Relaxed structures from a DFT study of an O vacancy near the interface of SiO2 on Si(001)

They can include metastable forms and reference structures, such as a clean host or a free molecule. Learned potentials proposed many of the starting structures, and made any amorphous part.

A reaction's end (H6O85Si166), relaxed in r2SCAN:
257
Lattice="12.1738 0 0 0 12.1738 0 -0.3008 0.1299 29.8115" pbc="T T T"
O 0.971 8.315 -0.001
O 5.972 6.064 0.099
Si 9.361 11.248 0.095
O 3.819 1.373 0.21
Si 2.466 8.94 0.399
Si 2.266 0.918 0.54
O 10.426 10.097 0.479
Si 4.475 5.554 0.622
Si 11.727 7.674 0.628
Si 7.12 10.555 0.625
Si 5.296 1.911 0.697
Si 11.915 3.901 0.739
Si 7.459 6.61 0.674
Si 9.566 3.282 0.896
O 9.867 0.314 0.988
Si 2.328 10.971 1.679
Si 3.521 7.333 1.827
Si 6.12 0.066 1.925
Si 7.207 8.579 1.937
Si 10.911 9.428 1.921
Si 1.121 2.422 1.956
Si 8.416 4.958 2.039
Si 12.103 5.864 1.984
Si 4.817 3.731 2.056
Si 9.663 1.385 2.214
Si 4.18 11.543 3.15
Si 5.33 7.993 3.248
Si 0.523 10.4 3.168
Si 2.927 3.124 3.32
Si 1.77 6.625 3.264
Si 9.047 9.077 3.333
Si 7.812 0.67 3.436
Si 11.585 1.76 3.45
Si 6.641 4.269 3.406
Si 10.253 5.538 3.393
Si 3.554 1.202 4.569
Si 5.997 6.159 4.65
Si 1.13 8.53 4.552
Si 4.756 9.785 4.638
Si 10.883 3.657 4.699
Si 2.371 4.899 4.729
Si 8.447 10.942 4.676
Si -0.041 12.09 4.729
Si 7.207 2.464 4.788
Si 9.658 7.326 4.768
Si 1.789 0.585 6.027
Si 5.34 1.81 6.03
Si 11.529 7.946 6.031
Si 2.936 9.131 5.986
Si 6.601 10.345 6.021
Si 9.07 3.048 6.083
Si 0.53 4.278 6.057
Si 4.208 5.504 6.052
Si 7.807 6.712 6.069
Si 10.269 11.532 6.055
Si 9.676 1.203 7.407
Si 1.154 2.426 7.384
Si 4.784 3.648 7.397
Si 8.437 4.876 7.424
Si -0.066 6.106 7.404
Si 3.572 7.326 7.396
Si 7.21 8.534 7.421
Si 10.885 9.73 7.429
Si 2.366 10.941 7.395
Si 5.993 12.169 7.392
Si 7.833 0.606 8.747
Si 11.503 1.824 8.757
Si 2.97 3.04 8.763
Si 6.611 4.239 8.774
Si 10.279 5.487 8.764
Si 1.76 6.687 8.768
Si 5.396 7.911 8.784
Si 9.05 9.114 8.785
Si 0.538 10.363 8.771
Si 4.183 11.543 8.767
Si 3.577 1.208 10.127
Si 7.244 2.422 10.132
Si 10.905 3.654 10.125
Si 2.378 4.854 10.139
Si 5.994 6.061 10.146
Si 9.645 7.271 10.148
Si 1.131 8.516 10.106
Si 4.797 9.737 10.141
Si 8.445 10.966 10.119
Si -0.066 12.193 10.135
Si 1.752 0.617 11.511
Si 5.417 1.802 11.482
Si 9.073 3.056 11.489
Si 0.572 4.221 11.504
Si 4.182 5.454 11.539
Si 7.824 6.643 11.522
Si 11.489 7.888 11.471
Si 2.955 9.104 11.46
Si 6.628 10.361 11.491
Si 10.27 11.588 11.478
Si -0.021 6.061 12.823
Si 7.208 8.509 12.815
Si 10.844 9.725 12.789
Si 2.337 10.916 12.802
Si 9.693 1.252 12.856
Si 1.182 2.422 12.94
Si 4.823 3.599 12.876
Si 8.45 4.824 12.928
Si 3.543 7.312 12.866
Si 6.029 12.182 12.878
Si 0.503 10.265 14.129
Si 7.875 0.687 14.232
Si 10.363 5.461 14.186
Si 5.383 7.944 14.179
Si 9.016 9.146 14.154
Si 4.152 11.516 14.155
Si 11.493 1.822 14.282
Si 3.061 2.969 14.307
Si 6.597 4.188 14.31
Si 1.752 6.653 14.263
Si 5.99 6.138 15.51
Si 9.755 7.341 15.454
Si 8.418 10.989 15.518
Si -0.123 12.047 15.505
Si 2.52 4.852 15.614
Si 1.045 8.477 15.592
Si 4.783 9.745 15.57
Si 3.595 1.064 15.652
Si 10.93 3.683 15.653
Si 7.181 2.358 15.794
Si 7.954 6.584 16.672
Si 2.833 9.317 16.828
Si 6.446 10.895 16.805
Si 1.78 12.235 16.838
Si 8.912 3.557 16.928
Si 0.689 4.312 16.935
Si 10.323 11.225 16.879
Si 5.549 1.019 17.019
Si 4.317 5.547 17.032
Si 11.297 8.253 17.002
O 8.276 5.053 17.162
O 2.34 10.784 17.351
O 10.76 9.742 17.472
O 0.457 5.772 17.614
H 4.81 4.33 17.745
O 7.873 7.632 17.928
H 10.084 12.115 18.044
O 1.273 0.726 18.238
O 1.034 3.315 18.178
O 3.075 8.405 18.18
O 6.88 10.156 18.221
O 9.325 3.182 18.47
Si 11.67 6.584 18.641
Si 4.152 7.284 18.661
Si 7.041 8.667 18.844
Si 1.588 2.078 19.048
O 10.377 5.647 18.952
O 5.551 8.056 18.975
Si 4.611 1.347 19.21
O 3.198 2.184 19.226
Si 9.749 4.293 19.588
O 4.341 12.027 19.83
O 0.343 6.793 20.004
O 3.713 6.716 20.135
O 5.593 2.175 20.199
O 7.858 8.826 20.232
O 0.8 2 20.46
O 10.881 3.585 20.472
O 8.474 4.734 20.453
H 2.102 11.083 20.573
O 6.105 5.768 20.752
O 7.958 1.468 21.04
O 10.553 0.995 21.057
H 2.361 8.275 21.143
O 8.77 11.171 21.146
Si 3.438 11.415 21.058
Si 11.542 2.288 21.152
Si 4.734 6.379 21.364
Si 6.54 2.072 21.505
Si 7.298 4.981 21.506
Si 8.097 9.752 21.545
Si 9.113 0.5 21.622
Si 0.481 7.163 21.571
O 4.118 10.083 21.681
O 1.657 8.246 21.797
O 11.242 7.8 22.015
O 6.762 3.565 22.085
O 3.35 0.367 22.219
O 5.086 7.726 22.178
O 6.653 9.936 22.237
O 4.063 5.24 22.279
O 0.746 5.839 22.489
O 9.077 9.07 22.617
Si 5.209 9.291 22.565
O 5.853 1.145 22.653
O 11.755 2.685 22.704
O 7.749 5.9 22.767
O 9.057 0.637 23.237
Si 4.326 1.17 23.22
O 3.843 2.706 23.182
O 9.894 4.563 23.171
Si 10.335 8.294 23.241
Si 3.857 4.265 23.547
Si 10.983 3.562 23.824
Si 8.93 5.675 23.851
Si 1.046 5.44 24.031
O 9.76 7.037 24.096
O 2.416 4.616 24.167
O 11.246 9.203 24.23
O 4.993 9.446 24.172
O 11.305 0.261 24.451
Si 9.868 0.984 24.584
O -0.114 4.463 24.619
O 4.247 0.477 24.69
O 5.013 4.52 24.66
O 10.149 2.565 24.785
O 1.127 6.773 24.93
O 1.7 12.003 24.973
O 4.796 7.065 25.107
O 8.367 5.133 25.257
Si 5.431 8.516 25.431
O 7.057 8.499 25.598
Si 0.22 12.178 25.606
Si 3.09 0.119 25.768
Si 4.928 5.631 25.834
Si 11.162 9.409 25.842
O 9.063 0.465 25.867
O 9.574 9.435 26.122
O -0.261 10.781 26.309
Si 1.113 7.408 26.415
O 2.259 8.55 26.476
O 0.311 1.338 26.563
O 11.861 8.16 26.618
Si 8.053 9.277 26.624
O 2.908 1.413 26.736
Si 7.73 5.092 26.734
O 3.656 5.253 26.734
O 6.257 5.753 26.734
O 3.32 11.024 26.74
O 7.443 10.77 26.794
O 4.816 8.982 26.86
O 7.448 3.571 27.185
Si 3.323 9.49 27.245
Si 8.281 12.107 27.159
Si 1.552 1.942 27.459
O 1.364 6.215 27.504
O 1.735 3.563 27.61
O 7.28 1.05 27.739
O 8.713 5.899 27.743
Si 2.456 5.026 27.778
O 8.14 8.489 28.034
O 9.32 11.722 28.339
Si 7.287 2.524 28.398
Si 8.724 7.165 28.789
O 3.019 9.371 28.834
O 1.268 1.22 28.885
H -0.157 4.266 29.141
O 5.896 2.602 29.242
O 3.137 5.2 29.244
H 6.025 10.465 29.198
O 8.565 2.805 29.341
O 10.257 7.43 29.317

A reaction's end (ClH7O85Si166), relaxed in HSE06:
259
Lattice="12.1738 0 0 0 12.1738 0 -0.3008 0.1299 29.8115" pbc="T T T"
O 0.968 8.316 0.034
O 5.974 6.073 0.13
Si 9.372 11.259 0.121
O 3.823 1.358 0.255
Si 2.462 8.945 0.414
O 10.436 10.117 0.517
Si 2.268 0.914 0.568
Si 4.476 5.559 0.634
Si 5.299 1.901 0.727
Si 7.46 6.618 0.695
Si 11.724 7.678 0.656
Si 7.132 10.56 0.652
Si 11.912 3.902 0.775
Si 9.565 3.29 0.935
O 9.859 0.331 1.01
Si 2.328 10.969 1.705
Si 3.521 7.336 1.84
Si 10.913 9.432 1.947
Si 6.122 0.061 1.955
Si 1.121 2.421 1.979
Si 12.101 5.869 2.01
Si 7.209 8.585 1.959
Si 4.816 3.733 2.067
Si 8.415 4.97 2.064
Si 9.66 1.39 2.241
Si 0.526 10.399 3.191
Si 4.18 11.54 3.168
Si 2.928 3.128 3.333
Si 1.772 6.629 3.279
Si 5.328 7.997 3.26
Si 6.638 4.272 3.42
Si 10.253 5.544 3.414
Si 9.047 9.078 3.354
Si 7.811 0.67 3.46
Si 11.587 1.76 3.468
Si 3.553 1.204 4.577
Si 1.133 8.531 4.567
Si 10.883 3.659 4.708
Si 2.371 4.902 4.74
Si 5.994 6.163 4.659
Si 4.755 9.785 4.653
Si 8.447 10.943 4.693
Si -0.042 12.09 4.745
Si 7.205 2.469 4.801
Si 9.658 7.329 4.785
Si 1.79 0.588 6.034
Si 5.337 1.813 6.036
Si 11.531 7.949 6.041
Si 2.936 9.133 5.997
Si 6.599 10.346 6.031
Si 9.069 3.052 6.089
Si 0.529 4.281 6.062
Si 4.208 5.508 6.059
Si 7.804 6.714 6.076
Si 10.267 11.534 6.066
Si 9.674 1.207 7.409
Si 1.153 2.43 7.385
Si 4.782 3.651 7.398
Si 8.434 4.878 7.425
Si -0.066 6.108 7.407
Si 3.571 7.328 7.4
Si 7.208 8.536 7.426
Si 10.885 9.733 7.435
Si 2.365 10.945 7.399
Si 5.991 12.173 7.394
Si 7.83 0.611 8.745
Si 11.501 1.829 8.753
Si 2.967 3.044 8.761
Si 6.608 4.241 8.77
Si 10.277 5.49 8.76
Si 1.759 6.689 8.767
Si 5.395 7.913 8.784
Si 9.048 9.117 8.784
Si 0.537 10.368 8.77
Si 4.181 11.548 8.766
Si 3.573 1.212 10.121
Si 7.241 2.426 10.126
Si 10.903 3.658 10.118
Si 2.375 4.857 10.133
Si 5.991 6.061 10.14
Si 9.642 7.273 10.14
Si 1.129 8.519 10.098
Si 4.796 9.741 10.133
Si 8.444 10.97 10.111
Si -0.069 12.199 10.127
Si 2.953 9.107 11.446
Si 1.747 0.624 11.5
Si 5.412 1.808 11.472
Si 9.071 3.061 11.478
Si 0.569 4.225 11.493
Si 4.179 5.457 11.529
Si 7.821 6.641 11.51
Si 11.486 7.889 11.457
Si 6.626 10.368 11.478
Si 10.267 11.595 11.466
Si 9.691 1.258 12.841
Si -0.026 6.066 12.808
Si 3.539 7.316 12.848
Si 7.201 8.511 12.79
Si 10.842 9.729 12.766
Si 2.335 10.921 12.781
Si 1.179 2.429 12.927
Si 4.818 3.603 12.865
Si 8.448 4.825 12.916
Si 6.028 12.189 12.862
Si 9.01 9.149 14.119
Si 0.503 10.263 14.101
Si 4.148 11.525 14.13
Si 7.871 0.699 14.213
Si 10.361 5.461 14.172
Si 1.749 6.656 14.24
Si 5.378 7.951 14.154
Si 11.489 1.831 14.265
Si 3.054 2.978 14.294
Si 6.594 4.19 14.292
Si 9.741 7.348 15.424
Si 5.984 6.143 15.479
Si 4.774 9.753 15.535
Si 8.401 10.986 15.477
Si -0.115 12.049 15.468
Si 3.593 1.068 15.627
Si 10.928 3.688 15.644
Si 2.514 4.864 15.598
Si 1.048 8.482 15.566
Si 7.175 2.366 15.778
Si 7.941 6.599 16.644
Si 2.835 9.319 16.807
Si 6.432 10.904 16.769
Si 10.315 11.228 16.808
Si 1.782 12.236 16.812
Si 8.903 3.574 16.913
Si 0.689 4.319 16.926
Si 5.541 1.025 16.996
Si 4.316 5.557 17
Si 11.3 8.231 16.961
O 8.269 5.069 17.12
O 2.34 10.786 17.321
O 10.77 9.744 17.44
O 0.437 5.768 17.617
H 4.806 4.332 17.697
O 7.859 7.652 17.891
H 10.081 12.097 17.99
O 3.084 8.397 18.143
O 1.268 0.735 18.199
O 1.057 3.315 18.151
O 6.859 10.161 18.177
O 9.297 3.213 18.459
Si 11.658 6.585 18.645
Si 4.154 7.278 18.641
Si 7.027 8.681 18.815
O 10.354 5.667 18.949
Si 1.583 2.074 19.029
O 5.547 8.059 18.952
H 11.317 10.045 19.081
Si 4.617 1.349 19.204
O 3.192 2.161 19.218
Si 9.731 4.311 19.585
O 4.378 12.033 19.838
O 0.319 6.804 20.008
O 3.735 6.65 20.081
O 5.598 2.181 20.185
O 7.855 8.863 20.19
Cl 11.808 10.295 20.261
O 0.774 1.996 20.426
O 10.875 3.594 20.442
O 8.473 4.742 20.472
H 2.161 11.079 20.579
O 6.114 5.788 20.773
O 10.522 1.021 21.064
O 7.949 1.484 21.06
Si 11.525 2.298 21.132
Si 3.486 11.434 21.075
O 8.717 11.194 21.171
Si 4.713 6.373 21.348
H 1.728 8.924 21.3
Si 6.527 2.081 21.503
Si 7.292 4.987 21.522
Si 8.097 9.745 21.531
Si 9.095 0.512 21.642
Si 0.479 7.113 21.588
O 4.153 10.121 21.728
O 1.683 8.149 21.861
O 6.742 3.57 22.079
O 11.21 7.636 22.075
O 3.354 0.394 22.219
O 5.038 7.718 22.172
O 4.064 5.225 22.268
O 6.67 9.865 22.261
O 0.83 5.795 22.474
O 9.115 9.054 22.555
Si 5.21 9.265 22.584
O 5.846 1.154 22.653
O 11.749 2.705 22.678
O 7.741 5.872 22.801
Si 4.327 1.18 23.233
O 3.853 2.713 23.21
O 9.918 4.595 23.2
Si 10.317 8.256 23.245
O 9.061 0.644 23.257
Si 3.883 4.275 23.553
Si 11.001 3.572 23.818
Si 8.92 5.669 23.886
Si 1.087 5.427 24.029
O 9.685 7.062 24.145
O 2.459 4.625 24.203
O 11.232 9.179 24.216
O 5.002 9.419 24.19
O 11.311 0.271 24.469
Si 9.877 0.997 24.597
O -0.074 4.448 24.605
O 4.243 0.477 24.697
O 5.045 4.54 24.653
O 10.17 2.575 24.778
O 1.138 6.767 24.917
O 1.701 12.011 24.976
O 4.796 7.064 25.164
O 8.38 5.102 25.289
Si 5.434 8.516 25.465
O 7.056 8.51 25.637
Si 0.224 12.17 25.616
Si 3.088 0.119 25.775
Si 11.169 9.389 25.828
O 9.081 0.489 25.891
Si 4.945 5.617 25.853
O 9.588 9.424 26.132
O -0.251 10.76 26.288
Si 1.128 7.394 26.403
O 2.267 8.538 26.486
O 0.32 1.312 26.596
O 11.876 8.145 26.601
Si 8.071 9.28 26.644
O 3.303 11.021 26.742
O 2.911 1.404 26.752
Si 7.742 5.08 26.763
O 3.689 5.197 26.754
O 6.273 5.74 26.75
O 7.479 10.778 26.813
O 4.811 9.001 26.883
O 7.454 3.568 27.227
Si 8.308 12.117 27.181
Si 3.314 9.492 27.257
Si 1.56 1.929 27.482
O 1.391 6.197 27.482
O 1.742 3.549 27.638
O 7.304 1.051 27.769
Si 2.474 5.009 27.784
O 8.716 5.898 27.77
O 8.159 8.491 28.051
Si 7.295 2.52 28.434
O 9.337 11.73 28.367
Si 8.728 7.166 28.808
O 2.998 9.382 28.844
O 1.284 1.215 28.911
H -0.166 4.263 29.176
H 6.035 10.471 29.229
O 5.903 2.578 29.273
O 3.142 5.212 29.252
O 8.562 2.818 29.383
O 10.255 7.428 29.35

A reaction's end (ClH7O85Si166), relaxed in HSE06:
259
Lattice="12.1738 0 0 0 12.1738 0 -0.3008 0.1299 29.8115" pbc="T T T"
O 0.964 8.329 0.031
O 5.986 6.075 0.131
Si 9.374 11.258 0.151
O 3.824 1.379 0.256
Si 2.459 8.951 0.416
O 10.438 10.107 0.516
Si 2.274 0.921 0.571
Si 4.497 5.553 0.649
Si 11.723 7.679 0.649
Si 5.301 1.92 0.729
Si 7.474 6.617 0.691
Si 7.133 10.572 0.665
Si 11.915 3.91 0.766
Si 9.57 3.293 0.931
O 9.883 0.32 1.042
Si 2.334 10.98 1.705
Si 3.526 7.343 1.831
Si 10.92 9.433 1.949
Si 6.126 0.082 1.955
Si 1.127 2.436 1.974
Si 12.108 5.875 2.002
Si 7.217 8.591 1.952
Si 4.83 3.742 2.088
Si 8.425 4.976 2.063
Si 9.671 1.404 2.249
Si 5.332 8.017 3.248
Si 0.528 10.419 3.185
Si 4.183 11.564 3.166
Si 2.928 3.149 3.332
Si 1.775 6.649 3.27
Si 9.049 9.1 3.35
Si 6.651 4.293 3.427
Si 10.259 5.567 3.405
Si 7.814 0.697 3.459
Si 11.595 1.788 3.47
Si 3.555 1.229 4.574
Si 6.002 6.193 4.648
Si 1.141 8.556 4.557
Si 4.765 9.811 4.642
Si 10.887 3.689 4.702
Si 2.374 4.928 4.732
Si 8.454 10.97 4.686
Si -0.037 12.114 4.741
Si 7.214 2.494 4.804
Si 9.666 7.355 4.775
Si 1.792 0.618 6.03
Si 5.339 1.849 6.029
Si 4.212 5.546 6.041
Si 11.536 7.986 6.028
Si 2.943 9.167 5.984
Si 6.606 10.381 6.021
Si 9.076 3.086 6.085
Si 0.528 4.319 6.052
Si 7.811 6.75 6.063
Si 10.271 11.568 6.061
Si 5.997 0.038 7.382
Si 9.676 1.244 7.404
Si 1.148 2.468 7.367
Si 4.789 3.699 7.379
Si 8.443 4.92 7.411
Si -0.063 6.15 7.392
Si 3.58 7.367 7.383
Si 7.221 8.573 7.412
Si 10.894 9.769 7.427
Si 2.373 10.975 7.393
Si 7.828 0.66 8.739
Si 11.501 1.872 8.744
Si 2.963 3.108 8.723
Si 10.281 5.539 8.745
Si 1.76 6.746 8.744
Si 6.616 4.293 8.751
Si 5.406 7.951 8.763
Si 9.056 9.159 8.774
Si 0.542 10.41 8.767
Si 4.19 11.589 8.752
Si -0.068 0.072 10.12
Si 3.57 1.281 10.064
Si 7.24 2.488 10.114
Si 10.908 3.712 10.1
Si 2.377 4.922 10.101
Si 6.011 6.111 10.126
Si 9.649 7.319 10.133
Si 1.133 8.561 10.096
Si 4.815 9.775 10.112
Si 8.448 11.016 10.093
Si 5.382 1.885 11.426
Si 2.971 9.16 11.422
Si 1.76 0.714 11.455
Si 9.076 3.128 11.461
Si 0.574 4.301 11.463
Si 4.183 5.519 11.49
Si 7.835 6.694 11.512
Si 11.484 7.936 11.46
Si 6.641 10.399 11.463
Si 10.261 11.643 11.456
Si 2.371 11.015 12.706
Si 5.995 0.076 12.772
Si 9.686 1.322 12.814
Si 4.782 3.674 12.837
Si -0.034 6.11 12.815
Si 3.571 7.37 12.823
Si 7.245 8.561 12.811
Si 10.833 9.777 12.763
Si 1.187 2.517 12.888
Si 8.463 4.883 12.924
Si 0.533 10.398 13.994
Si 7.802 0.773 14.102
Si 4.16 11.598 14.088
Si 11.499 1.933 14.21
Si 6.567 4.244 14.241
Si 10.375 5.5 14.225
Si 1.77 6.727 14.197
Si 5.404 8.002 14.152
Si 9.046 9.186 14.187
Si 3.027 3.076 14.302
Si 1.171 8.646 15.41
Si 8.357 11.119 15.392
Si -0.078 12.173 15.374
Si 6.014 6.179 15.466
Si 9.822 7.375 15.538
Si 4.816 9.839 15.5
Si 3.598 1.136 15.586
Si 2.468 4.97 15.63
Si 7.091 2.393 15.684
Si 10.907 3.693 15.69
Si 10.269 11.49 16.645
Si 7.982 6.547 16.665
Si 1.792 0.152 16.755
Si 11.47 8.598 16.799
Si 2.894 9.429 16.773
Si 6.464 10.947 16.764
Si 8.808 3.477 16.874
Si 5.514 1.052 16.992
Si 0.622 4.452 16.982
Si 4.333 5.594 16.985
O 10.579 9.931 17.038
O 8.274 5.01 17.149
O 2.362 10.887 17.294
O 0.195 5.919 17.612
H 4.792 4.354 17.678
H 10.088 0.135 17.871
O 7.848 7.587 17.909
O 1.25 0.892 18.099
O 3.186 8.465 18.073
O 6.907 10.13 18.133
O 1.104 3.499 18.23
O 8.897 2.837 18.392
Si 4.189 7.311 18.617
Cl 0.224 8.706 18.688
O 10.503 4.742 18.778
H 10.369 7.14 18.844
Si 7.054 8.66 18.802
Si 11.377 6.086 18.91
Si 1.563 2.167 19.025
O 5.573 8.06 18.997
Si 4.575 1.325 19.214
O 3.173 2.19 19.283
Si 9.491 3.792 19.567
O 4.274 12.001 19.8
O 3.72 6.697 20.079
O 5.647 2.052 20.19
O 7.869 8.78 20.186
O 8.366 4.637 20.341
O 0.072 6.035 20.257
O 0.683 1.983 20.378
O 10.395 3.025 20.614
H 2.089 11 20.623
O 6.059 5.706 20.808
H 2.327 7.613 20.875
O 8.03 1.388 21.129
Si 3.43 11.378 21.064
Si 11.482 2.033 21.225
O 8.678 11.073 21.156
O 10.656 0.63 21.296
Si 4.676 6.328 21.365
Si 6.572 1.966 21.514
Si 7.272 4.89 21.489
O 1.621 7.863 21.482
Si 8.097 9.625 21.543
Si 0.413 6.813 21.625
Si 9.112 0.332 21.721
O 4.177 10.093 21.697
O 6.755 3.472 22.072
O 11.29 7.636 22.09
O 3.34 0.347 22.209
O 4.978 7.665 22.203
O 3.963 5.201 22.271
O 6.681 9.73 22.289
O 9.151 8.975 22.554
Si 5.186 9.219 22.587
O 5.857 1.054 22.654
O 11.795 2.607 22.705
O 0.736 5.632 22.675
O 7.81 5.776 22.732
Si 4.33 1.123 23.215
O 3.898 2.671 23.172
O 10.006 4.553 23.203
O 8.982 0.431 23.332
Si 10.36 8.202 23.259
Si 3.862 4.222 23.558
Si 11.012 3.462 23.837
Si 8.962 5.599 23.856
O 9.716 6.995 24.131
Si 1.059 5.264 24.197
O 4.965 9.4 24.189
O 2.456 4.492 24.284
O 11.25 9.122 24.254
O 11.278 0.215 24.505
Si 9.823 0.896 24.621
O 5.037 4.529 24.634
O 4.226 0.444 24.687
O 10.069 2.486 24.707
O -0.079 4.244 24.748
O 1.677 11.992 24.974
O 1.112 6.619 25.056
O 4.796 7.047 25.161
O 8.384 5.056 25.256
Si 5.42 8.504 25.463
O 7.044 8.51 25.627
Si 0.21 12.138 25.638
Si 4.941 5.598 25.846
Si 3.069 12.268 25.765
O 9.057 0.461 25.948
Si 11.168 9.354 25.862
O 9.58 9.411 26.139
O -0.244 10.722 26.319
Si 1.113 7.348 26.492
O 2.251 8.498 26.507
O 0.311 1.288 26.606
Si 8.06 9.263 26.647
O 2.903 1.379 26.743
Si 7.754 5.05 26.736
O 6.281 5.705 26.725
O 11.862 8.111 26.654
O 3.28 10.992 26.726
O 3.683 5.202 26.759
O 4.797 8.981 26.882
O 7.458 10.752 26.852
O 7.47 3.538 27.213
Si 8.276 12.094 27.228
Si 3.3 9.47 27.257
Si 1.559 1.911 27.481
O 1.755 3.531 27.639
O 1.403 6.187 27.602
O 8.723 5.877 27.744
O 7.271 1.03 27.81
Si 2.493 4.984 27.818
O 8.149 8.458 28.042
Si 7.29 2.516 28.44
O 9.325 11.726 28.398
Si 8.734 7.139 28.794
O 2.996 9.383 28.846
O 1.287 1.204 28.913
H -0.164 4.272 29.167
H 6.048 10.492 29.232
O 5.898 2.611 29.275
O 3.187 5.153 29.274
O 10.257 7.418 29.34
O 8.559 2.813 29.386
